Calculated properties

formula & space group & theory & result \\
\hline
Ta3V8W & P3m1 & r2SCAN & second-order elastic constant C$_{11}$ 336 GPa; second-order elastic constant C$_{12}$ 158 GPa; second-order elastic constant C$_{13}$ 172 GPa; second-order elastic constant C$_{33}$ 311 GPa; second-order elastic constant C$_{44}$ 73.6 GPa; second-order elastic constant C$_{14}$ -1.4 GPa \\
Y3RuIn & Fmmm & r2SCAN & CIELAB lightness 77; a* value 0.00; color parameter b* 2; chroma (C*$_{ab}$) 2 \\
CsK2GaBi2 & Ibam & r2SCAN+rVV10 & number of electrons in occupied 5p states per Cs atom 6.0; VBM-referenced center of mass of the occupied Cs 5p partial DOS -10.23 eV; number of electrons in occupied 3p states per K atom 6.0; VBM-referenced center of mass of the occupied K 3p partial DOS -14.89 eV; number of electrons in occupied 4s states per Ga atom 1.2; VBM-referenced center of mass of the occupied Ga 4s partial DOS -5.79 eV \\
GeMnTm & No. 189 & r2SCAN & formation energy from the elements -0.70 eV atom⁻¹ \\
Bi$_{2}$MgO$_{9}$Ra$_{3}$ & No. 164 & r2SCAN & solar energy absorption of an opaque layer 84 %; visible light transmittance of a 10 nm film 82 %; hyperbolic bandwidth 0.00 eV; mean interband ε″ (800–2500 nm) 2.1 \\
C13H11NNiO6 & P-1 & r2SCAN+rVV10 & E above hull 163 meV per atom; atomization energy per atom 5.21 eV atom⁻¹; density ρ 1.88 g/cm³ \\
Ba$_{3}$GeSe$_{4}$ & No. 6 & r2SCAN+rVV10 & minimum Ge–Se interatomic distance 2.58 Å; minimum Ba–Se interatomic distance 3.09 Å \\
AlBa$_{2}$In$_{4}$Mg$_{3}$ & No. 115 & r2SCAN & reflectance at a wavelength of 450 nm 60 %; reflectance at a wavelength of 550 nm 55 %; reflectance at a wavelength of 633 nm 51 %; reflectance at a wavelength of 650 nm 50 % \\
AlGa$_{5}$Y & No. 123 & r2SCAN & interband part of Im ε(ω) at a photon energy of 0.5 eV 59; interband part of Im ε(ω) at a photon energy of 0.75 eV 59; interband part of Im ε(ω) at a photon energy of 1 eV 62; interband part of Im ε(ω) at a photon energy of 1.25 eV 69; interband part of Im ε(ω) at a photon energy of 1.5 eV 59; interband part of Im ε(ω) at a photon energy of 2 eV 40 \\
C$_{22}$H$_{18}$N$_{4}$O$_{6}$ & No. 2 & r2SCAN+rVV10 & energy spacing of the two uppermost valence bands 0.07 eV \\
Ca2LaNi & Amm2 & r2SCAN & avg. Bader charge (La) 0.78 e; avg. Bader charge (Ni) -1.83 e \\
Sb$_{2}$Y$_{6}$Zn & No. 189 & r2SCAN+rVV10 & second-order elastic constant C$_{11}$ 116 GPa; second-order elastic constant C$_{12}$ 40.5 GPa; second-order elastic constant C$_{13}$ 43.3 GPa; second-order elastic constant C$_{33}$ 86.7 GPa; second-order elastic constant C$_{44}$ 46.2 GPa \\
C14H28CoN2O16P4 & P-1 & r2SCAN+rVV10 & volume per atom 9.2 Å³ per atom \\
Ir$_{2}$Ti$_{3}$Zn & No. 123 & r2SCAN & volume per atom 15.0 Å³ per atom \\
C$_{7}$H$_{7}$NO$_{3}$ & No. 2 & r2SCAN+rVV10 & mean Bader atomic volume of carbon 9.5 Å³; mean Bader atomic volume of hydrogen 5.3 Å³; mean Bader atomic volume of oxygen 15.6 Å³; mean Bader atomic volume of nitrogen 6.8 Å³ \\
LaCu4Ga8 & I4/mmm & r2SCAN & mean Bader atomic volume of lanthanum 21.0 Å³; mean Bader atomic volume of copper 13.6 Å³; mean Bader atomic volume of gallium 16.2 Å³ \\
O$_{6}$RhSr$_{2}$Zn & No. 87 & r2SCAN & Néel point 45 K; MFA critical temperature T$_{c}$ 75 K; Weiss temperature -157 K; magnon band width 22 meV; max. magnon speed 13 km/s; minimum spin-wave velocity 5.3 km/s \\
C$_{20}$H$_{11}$N$_{3}$ & No. 2 & r2SCAN+rVV10 & formation energy from the elements 0.09 eV atom⁻¹ \\
LaRhZn$_{3}$ & No. 11 & r2SCAN & interband part of Im ε(ω) at a photon energy of 0.5 eV 59; interband part of Im ε(ω) at a photon energy of 0.75 eV 42; interband part of Im ε(ω) at a photon energy of 1 eV 38; interband part of Im ε(ω) at a photon energy of 1.25 eV 29; interband part of Im ε(ω) at a photon energy of 1.5 eV 26; interband part of Im ε(ω) at a photon energy of 2 eV 21 \\
C$_{6}$H$_{9}$IS$_{3}$ & No. 2 & r2SCAN+rVV10 & electron effective mass in a direction tilted 5 degrees from the a axis 1.8 m₀; m$_{e}$* at 25° from the (010) plane normal 8.9 m₀; electron effective mass m$_{e}$* at 12° to [1$\bar{1}$$\bar{1}$] 14 m₀ \\
Br$_{5}$NaTc & No. 15 & HSE06 & calculated smallest direct band-gap energy E$_{g}$,dir 1.84 eV \\
LiO$_{5}$PZr & No. 15 & r2SCAN & volume per atom 12.6 Å³ per atom \\
CsIrWO6 & Imma & r2SCAN & net magnetic moment μ 0.00 μ_B/atom \\
CrHf$_{2}$Rh & No. 123 & r2SCAN & mean Bader atomic volume of hafnium 14.6 Å³; mean Bader atomic volume of chromium 17.1 Å³; mean Bader atomic volume of rhodium 21.3 Å³ \\
Ag$_{2}$MgZr & No. 123 & r2SCAN & ρλ along the worst axis 12.9 ×10⁻¹⁶ Ω m²; transport spin polarisation -1 % \\
I$_{6}$IrK$_{2}$O$_{18}$ & No. 148 & r2SCAN shifted to the HSE06 gap & n$_{o}$(589 nm) 2.18; refractive index along the c axis at 589 nm 2.16 \\
Al$_{3}$CrTi$_{4}$ & No. 123 & r2SCAN & volume per atom 15.6 Å³ per atom \\
O$_{6}$Rb$_{2}$Si$_{2}$Zn & No. 20 & r2SCAN & second-order elastic constant C$_{44}$ 36.3 GPa; second-order elastic constant C$_{55}$ 41.7 GPa; second-order elastic constant C$_{66}$ 31.7 GPa \\
Al4CON2 & I-42m & r2SCAN & effective mass of electrons in the (001) plane 0.44 m₀; m$_{e}$*[001] 0.37 m₀ \\
Bi$_{2}$Pt$_{3}$S$_{2}$ & No. 199 & r2SCAN & minimum Pt–S interatomic distance 2.33 Å; minimum Pt–Bi interatomic distance 2.78 Å \\
orthorhombic SiP & Cmc21 & r2SCAN+rVV10 & bulk modulus K 36 GPa \\
Rb5AsSe4Cl2 & Amm2 & r2SCAN+rVV10 shifted to the HSE06 gap & calculated excess of the optical onset over the energy gap 0.56 eV; direct-transition absorption onset at α = 10 × 10⁴ cm⁻¹ 3.39 eV; coefficient of direct absorption for 589 nm light 0.00 per μm; theoretical maximum power conversion efficiency of a 0.5 μm thick solar cell from direct absorption 7.0 % \\